DFT results

Within r²SCAN + transition-state theory with a kT/h prefactor, an O vacancy near the interface of amorphous HfO2 on amorphous InGaZnO4 (1.1 Å into the amorphous HfO2 from interface 1, total charge +2, reaction: H in the O vacancy + H on a nearby anion → the vacancy + H2) (remark: one path at one site in one model; not checked against measurements) is found to have a log10 kf (kf in s⁻¹, ZPE-corrected) at 125 °C of 6.7 and a log10 kf (kf in s⁻¹, ZPE-corrected) at 400 °C of 9.5.

Within HISS + transition-state theory with a kT/h prefactor, an N atom with a dangling bond and two back bonds to Si near the boundary between nitridated SiO2 and the (110) Si substrate (0.3 Å into the amorphous SiO2 from interface 2, total charge +1, reaction: N-H + H in a bond of the channel → bare N + H2) (remark: one path at one site in one model; a route with other bond changes is lower; not checked against measurements) is found to have a log10 kf (kf in s⁻¹, ZPE-corrected) at 125 °C of -19.6 and a log10 kf (kf in s⁻¹, ZPE-corrected) at 400 °C of -6.1.

Within r²SCAN + transition-state theory with a kT/h prefactor, a regular Si–O bond near the a-SiO2/a-InGaZnO4 interface (model 2) (0.8 Å into the amorphous SiO2 from interface 2, total charge 0, reaction: Si-O + H2O → Si-OH + H-O) (remark: one path at one site in one model; an end point may not be fully relaxed; more than one step, with one saddle converged; not checked against measurements) is found to have a log10 kf (kf in s⁻¹, ZPE-corrected) at 125 °C of -0.7 and a log10 kf (kf in s⁻¹, ZPE-corrected) at 400 °C of 5.1.

Within HSE06 + transition-state theory with a kT/h prefactor, a Si dangling bond (backed by two Si and one Ge) near the interface of SiO2 on Si0.75Ge0.25(110) strained to Si (0.8 Å into the Si0.75Ge0.25 from interface 2, total charge 0, reaction: Si• + H2 → Si-H + H) (remark: one path at one site in one model; the released atom ends up bonded, not free; this method missed its lab check) is found to have a log10 kf (kf in s⁻¹, ZPE-corrected) at 125 °C of 1.6, a log10 kf (kf in s⁻¹, ZPE-corrected) at 400 °C of 6.5, a log10 kr (s⁻¹, ZPE-corrected, T = 125 °C) of 10.3 and a log10 kr (s⁻¹, ZPE-corrected, T = 400 °C) of 11.6.

Within HSE06 + transition-state theory with a kT/h prefactor, a regular Ge-Ge bond near the interface of GeO2 on Ge(001) (1.1 Å into the Ge from interface 1, total charge 0, reaction: Ge-Ge + H2O → Ge-OH + H-Ge) (remark: one path at one site in one model; not checked against measurements) is found to have a log10 kf (kf in s⁻¹, ZPE-corrected) at 125 °C of -19.4, a log10 kf (kf in s⁻¹, ZPE-corrected) at 400 °C of -6.0, a log10 kr (s⁻¹, ZPE-corrected, T = 125 °C) of -0.4 and a log10 kr (s⁻¹, ZPE-corrected, T = 400 °C) of 5.2.

an N vacancy near the interface of SiO2 on the polar faces of GaN (1.3 Å into the GaN from interface 1, the Ga face, (0001), of GaN against SiO2, total charge +2, reaction: H in the N vacancy → the vacancy + H on a nearby anion) was studied in HSE06 + transition-state theory with a kT/h prefactor (remark: one path at one site in one model; not checked against measurements), where its log10 kf (kf in s⁻¹, ZPE-corrected) at 125 °C equals -3.4, its log10 kf (kf in s⁻¹, ZPE-corrected) at 400 °C equals 3.5, its log10 kr (s⁻¹, ZPE-corrected, T = 125 °C) equals -8.0 and its log10 kr (s⁻¹, ZPE-corrected, T = 400 °C) equals 0.8.

Within HISS + transition-state theory with a kT/h prefactor, an O vacancy near an interface of the HfO2/SiO2/Si(001) stack (0.1 Å into the amorphous SiO2 from interface 3, the second interface of SiO2 with HfO2, total charge +1, reaction: H in the O vacancy → the vacancy + H on a nearby anion) (remark: one path at one site in one model; not checked against measurements) is found to have a log10 kf (kf in s⁻¹, ZPE-corrected) at 125 °C of -15.3 and a log10 kf (kf in s⁻¹, ZPE-corrected) at 400 °C of -3.6.

Within HISS + transition-state theory with a kT/h prefactor, a near-interface O vacancy in HfO2/SiO2/strained Si0.75Ge0.25(001) (in-plane lattice constant of Si) (2.6 Å into the amorphous SiO2 from interface 1, the upper (001) face of Si0.75Ge0.25 against SiO2, total charge +1, reaction: among the atoms of Si-H-Si, a step that breaks Si-H and forms O-H) (remark: one path at one site in one model; a more direct path may be much lower; not checked against measurements) is found to have a log10 kf (kf in s⁻¹, ZPE-corrected) at 125 °C of -23.3, a log10 kf (kf in s⁻¹, ZPE-corrected) at 400 °C of -8.3, a log10 kr (s⁻¹, ZPE-corrected, T = 125 °C) of -5.7 and a log10 kr (s⁻¹, ZPE-corrected, T = 400 °C) of 2.1.